Calculated properties

r2SCAN-D4/SMD//B3LYP-D4 with no outer waters and a literature proton hydration energy run on the aqueous equilibrium [Ni(C3H4N2)(H2O)5]²⁺ ⇌ [Ni(C3H4N2)(OH)(H2O)4]⁺ + H⁺, ligand, in any protonation state: imidazole (remark: the same calculation in ωB97M-V/SMD missed its lab check; the method's mean absolute error on like measurements is 4.0 log units) finished: pKa (25 °C) = 12.7
PBE0-D3(BJ)/SMD//B3LYP-D4 with no outer waters and a literature proton hydration energy run on the aqueous equilibrium CH2N4 ⇌ CHN4⁻ + H⁺, ligand, in any protonation state: tetrazolate (remark: the same calculation in ωB97M-V/SMD missed its lab check; the method's mean absolute error on like measurements is 3.8 log units) finished: pKa (25 °C) = 8.8
ωB97M-V/C-PCM//B3LYP-D4 with no outer waters and a literature proton hydration energy run on reaction [Mn(H2O)6]³⁺ ⇌ [Mn(OH)(H2O)5]²⁺ + H⁺ in aqueous solution (remark: the same calculation in ωB97M-V/SMD missed its lab check) finished: pKa (25 °C) = -22.7
ωB97M-V/SMD//B3LYP-D4 with 12 explicit outer waters plus a DLPNO-CCSD(T) correction found without them run on the aqueous equilibrium [Ga(C6H5O2)(H2O)4]²⁺ ⇌ [Ga(C6H4O2)(H2O)4]⁺ + H⁺, ligand, in any protonation state: catecholate (remark: the same calculation in ωB97M-V/SMD missed its lab check; the method's mean absolute error on like measurements is 1.9 log units) finished: pKa (25 °C) = -2.4
DLPNO-CCSD(T)/CBS//B3LYP-D4 plus ωB97M-V/SMD solvation with no outer waters and a literature proton hydration energy run on acid dissociation [NbO(C6H5O2)(OH)2(H2O)] ⇌ [NbO(C6H4O2)(OH)2(H2O)]⁻ + H⁺ in water, ligand, in any protonation state: catecholate (remark: the same calculation in ωB97M-V/SMD missed its lab check; the method's mean absolute error on like measurements is 4.4 log units) finished: pKa (25 °C) = 1.0
r2SCAN-D4/SMD//B3LYP-D4 with no outer waters and a literature proton hydration energy run on the aqueous equilibrium [Cu(C3H3O4)(H2O)2] ⇌ [Cu(C3H2O4)(H2O)2]⁻ + H⁺, ligand, in any protonation state: malonate (remark: the same calculation in ωB97M-V/SMD missed its lab check; the method's mean absolute error on like measurements is 4.0 log units) finished: pKa (25 °C) = 8.9
r2SCAN-D4/SMD//B3LYP-D4 with 12 explicit outer waters run on acid dissociation [Ge(C2H4NO2)(OH)3(H2O)] ⇌ [Ge(C2H4NO2)(OH)4]⁻ + H⁺ in water, ligand, in any protonation state: glycinate (remark: the same calculation in ωB97M-V/SMD missed its lab check; the method's mean absolute error on like measurements is 2.6 log units) finished: pKa (25 °C) = 2.4
ωB97M-V/SMD//B3LYP-D4 with no outer waters and a literature proton hydration energy run on aqueous-phase conversion of [MoO2(C3H2O4)(OH)(H2O)]⁻ to [MoO3(C3H2O4)(H2O)]²⁻ with release of H⁺, ligand, in any protonation state: malonate (remark: this method missed its lab check; the method's mean absolute error on like measurements is 4.1 log units) finished: pKa (25 °C) = 5.3, ΔG°_rxn(25 °C) = 30.2 kJ mol⁻¹
LC-ωPBE-D3(BJ)/SMD//B3LYP-D4 with no outer waters and a literature proton hydration energy run on reaction [MoF(H2O)5]²⁺ ⇌ [MoF(OH)(H2O)4]⁺ + H⁺ in aqueous solution (remark: the same calculation in ωB97M-V/SMD missed its lab check; the method's mean absolute error on like measurements is 4.1 log units) finished: pKa (25 °C) = 4.1
ωB97M-V/SMD//B3LYP-D4 with no outer waters and a literature proton hydration energy run on formation of [Fe(C3H2O4)(H2O)4]⁺(aq) from [Fe(C3H3O4)(H2O)5]²⁺(aq) with release of H⁺ and H2O into solution, ligand, in any protonation state: malonate (remark: this method missed its lab check; the method's mean absolute error on like measurements is 4.1 log units) finished: pKa (25 °C) = -7.1, ΔG°_rxn(25 °C) = -40.3 kJ mol⁻¹
ωB97M-V/SMD//B3LYP-D4 with 12 explicit outer waters run on acid dissociation [MoO2(H2PO4)(OH)(H2O)2] ⇌ [MoO2(HPO4)(OH)(H2O)2]⁻ + H⁺ in water, ligand, in any protonation state: phosphate (remark: this method missed its lab check; the method's mean absolute error on like measurements is 1.6 log units) finished: pKa (25 °C) = 0.5, ΔG°_rxn(25 °C) = 3.1 kJ mol⁻¹
ωB97M-V/SMD//B3LYP-D4 with 12 explicit outer waters plus a DLPNO-CCSD(T) correction found without them run on formation of [Ga(C2O4)(H2O)4]⁺(aq) from [Ga(C2HO4)(H2O)5]²⁺(aq) with release of H⁺ and H2O into solution, ligand, in any protonation state: oxalate (remark: the same calculation in ωB97M-V/SMD missed its lab check; the method's mean absolute error on like measurements is 1.9 log units) finished: pKa (25 °C) = -5.3
r2SCAN-D4/SMD//B3LYP-D4 with 12 explicit outer waters run on acid dissociation [Co(OH)3(H2O)3] ⇌ [Co(OH)4(H2O)2]⁻ + H⁺ in water (remark: the same calculation in ωB97M-V/SMD missed its lab check; the method's mean absolute error on like measurements is 2.6 log units) finished: pKa (25 °C) = 6.2
r2SCAN-D4/SMD//B3LYP-D4 with no outer waters and a literature proton hydration energy run on formation of [Al(OH)2(H2O)3]⁺(aq) from [Al(OH)(H2O)5]²⁺(aq) with release of H⁺ and H2O into solution (remark: the same calculation in ωB97M-V/SMD missed its lab check; the method's mean absolute error on like measurements is 4.0 log units) finished: pKa (25 °C) = 0.9
ωB97M-V/SMD//B3LYP-D4 with 12 explicit outer waters run on the aqueous equilibrium C5H9NO2 ⇌ C5H8NO2⁻ + H⁺, ligand, in any protonation state: L-prolinate (remark: the method's mean absolute error on like measurements is 1.1 log units) finished: pKa (25 °C) = 9.6, ΔG°_rxn(25 °C) = 54.6 kJ mol⁻¹
r2SCAN-D4/SMD//B3LYP-D4 with 12 explicit outer waters run on reaction C5H12NO2S⁺(aq) ⇌ C5H11NO2S(aq) + H⁺(aq), ligand, in any protonation state: L-methioninate (remark: the method's mean absolute error on like measurements is 2.0 log units) finished: pKa (25 °C) = -0.6
PBE0-D3(BJ)/SMD//B3LYP-D4 with no outer waters and a literature proton hydration energy run on reaction C5H6N⁺(aq) ⇌ C5H5N(aq) + H⁺(aq), ligand, in any protonation state: pyridine (remark: the same calculation in ωB97M-V/SMD missed its lab check; the method's mean absolute error on like measurements is 3.8 log units) finished: pKa (25 °C) = 5.8
PBE0-D3(BJ)/SMD//B3LYP-D4 with no outer waters and a literature proton hydration energy run on H⁺ release from aqueous [CaF(H2O)7]⁺ to form dissolved [CaF(OH)(H2O)6] (remark: the same calculation in ωB97M-V/SMD missed its lab check; the method's mean absolute error on like measurements is 4.1 log units) finished: pKa (25 °C) = 17.5
r2SCAN-D4/SMD//B3LYP-D4 with 12 explicit outer waters run on reaction [Ti(OH)(H2O)5]²⁺ ⇌ [Ti(OH)2(H2O)4]⁺ + H⁺ in aqueous solution (remark: the same calculation in ωB97M-V/SMD missed its lab check; the method's mean absolute error on like measurements is 2.6 log units) finished: pKa (25 °C) = 2.0
ωB97M-V/C-PCM//B3LYP-D4 with no outer waters and a literature proton hydration energy run on the aqueous equilibrium [Ru(OH)3(H2O)3]⁺ ⇌ [Ru(OH)4(H2O)2] + H⁺ (remark: the same calculation in ωB97M-V/SMD missed its lab check) finished: pKa (25 °C) = -1.4
r2SCAN-D4/SMD//B3LYP-D4 with no outer waters and a literature proton hydration energy run on H⁺ release from aqueous [Ni(C3H3O4)(H2O)4]⁺ to form dissolved [Ni(C3H2O4)(H2O)4], ligand, in any protonation state: malonate (remark: the same calculation in ωB97M-V/SMD missed its lab check; the method's mean absolute error on like measurements is 4.0 log units) finished: pKa (25 °C) = 1.0
r2SCAN-D4/SMD//B3LYP-D4 with no outer waters and a literature proton hydration energy run on reaction [Pb(NH2OH)(H2O)5]²⁺ ⇌ [Pb(NH2OH)(OH)(H2O)4]⁺ + H⁺ in aqueous solution, ligand, in any protonation state: hydroxylamine (remark: the same calculation in ωB97M-V/SMD missed its lab check; the method's mean absolute error on like measurements is 4.0 log units) finished: pKa (25 °C) = 6.5
ωB97M-V/SMD//B3LYP-D4 with 12 explicit outer waters run on formation of [Cd(OH)(H2O)5]⁺(aq) from [Cd(H2O)7]²⁺(aq) with release of H⁺ and H2O into solution (remark: this method missed its lab check; the method's mean absolute error on like measurements is 1.6 log units) finished: pKa (25 °C) = 8.2, ΔG°_rxn(25 °C) = 46.8 kJ mol⁻¹
r2SCAN-D4/SMD//B3LYP-D4 with no outer waters and a literature proton hydration energy run on reaction [Ge(H2O)4]²⁺ ⇌ [Ge(OH)(H2O)3]⁺ + H⁺ in aqueous solution (remark: the same calculation in ωB97M-V/SMD missed its lab check; the method's mean absolute error on like measurements is 4.0 log units) finished: pKa (25 °C) = -8.7
ωB97M-V/SMD//B3LYP-D4 with 12 explicit outer waters plus a DLPNO-CCSD(T) correction found without them run on H⁺ release from C6H9NO6 forming C6H8NO6⁻ in aqueous medium, ligand, in any protonation state: nitrilotriacetate (remark: the method's mean absolute error on like measurements is 1.0 log units; a structure keeps a stray imaginary mode) finished: pKa (25 °C) = 1.7
r2SCAN-D4/SMD//B3LYP-D4 with 12 explicit outer waters run on acid dissociation [MoOF3(OH)(H2O)] ⇌ [MoO2F3(H2O)]⁻ + H⁺ in water (remark: the same calculation in ωB97M-V/SMD missed its lab check; the method's mean absolute error on like measurements is 2.6 log units; a species often fell apart among outer waters) finished: pKa (25 °C) = -8.7
ωB97M-V/C-PCM//B3LYP-D4 with no outer waters and a literature proton hydration energy run on aqueous-phase conversion of [SeO3(OH)]⁻ to [SeO4]²⁻ with release of H⁺ (remark: the same calculation in ωB97M-V/SMD missed its lab check) finished: pKa (25 °C) = 7.7
PBE0-D3(BJ)/SMD//B3LYP-D4 with no outer waters and a literature proton hydration energy run on the aqueous equilibrium [ZrCl2(OH)2(H2O)2] ⇌ [ZrCl2(OH)3(H2O)]⁻ + H⁺ (remark: the same calculation in ωB97M-V/SMD missed its lab check; the method's mean absolute error on like measurements is 4.1 log units) finished: pKa (25 °C) = 6.1
PBE0-D3(BJ)/SMD//B3LYP-D4 with 12 explicit outer waters run on aqueous deprotonation with ligand loss [Cu(C3H3O4)(H2O)4]⁺ → [Cu(C3H2O4)(H2O)3] + H2O + H⁺, ligand, in any protonation state: malonate (remark: the same calculation in ωB97M-V/SMD missed its lab check; the method's mean absolute error on like measurements is 2.2 log units) finished: pKa (25 °C) = -2.3
r2SCAN-D4/SMD//B3LYP-D4 with no outer waters and a literature proton hydration energy run on aqueous-phase conversion of [TaF2(OH)4]⁻ to [TaOF2(OH)3]²⁻ with release of H⁺ (remark: the same calculation in ωB97M-V/SMD missed its lab check; the method's mean absolute error on like measurements is 4.0 log units) finished: pKa (25 °C) = 11.7
r2SCAN-D4/SMD//B3LYP-D4 with 12 explicit outer waters run on the aqueous equilibrium [Sn(NH3)(H2O)5]²⁺ ⇌ [Sn(NH3)(OH)(H2O)2]⁺ + 2 H2O + H⁺ (remark: the same calculation in ωB97M-V/SMD missed its lab check; the method's mean absolute error on like measurements is 2.6 log units) finished: pKa (25 °C) = -1.3
r2SCAN-D4/SMD//B3LYP-D4 with 12 explicit outer waters run on the aqueous equilibrium [LaF4(H2O)3]⁻ ⇌ [LaF4(OH)(H2O)]²⁻ + H2O + H⁺ (remark: the same calculation in ωB97M-V/SMD missed its lab check; the method's mean absolute error on like measurements is 2.6 log units) finished: pKa (25 °C) = 16.4